[r2SCAN ΔSCF on r2SCAN+rVV10 geometries] hydroxylated wz-ZnO(0001) (5.6 μ-OH nm⁻²), surface Zn atom (bonded to 3 O, and to N of the adsorbate; 1.1 Å below the adsorbate-free surface's top heavy atom) beside the adsorbed product of the step O-H* + Zr(NMe2)4 → O-Zr(NMe2)3* + HNMe2, adsorbed at an areal density of 0.92/nm² (remark: its lab check passed, but had no case like this; the slab has an unscreened polarization field; the slab's own field lowers the top's lines by roughly 0.2 eV against the substrate's; its calibration, in a metal, may not carry over; the product may have lower forms): core-level Zn 2p3/2 binding energy (from the vacuum level of the adsorbate-free surface, calibrated to one measured line) = 1024.23 eV
[r2SCAN ΔSCF on r2SCAN+rVV10 geometries] clean amorphous InGaZnO4 surface, surface Zn atom (bonded to 3 O, and to Cl of the adsorbate; 1.8 Å below the adsorbate-free surface's top heavy atom) beside intact adsorbed SiH2Cl2, adsorbed at an areal density of 0.86/nm² (remark: its lab check passed, but had no case like this; one small patch, and a learned potential made the glass; its calibration, in a metal, may not carry over; at best metastable, as a reacted form is lower): core-level Zn 2p3/2 binding energy (from the vacuum level of the adsorbate-free surface, calibrated to one measured line) = 1027.86 eV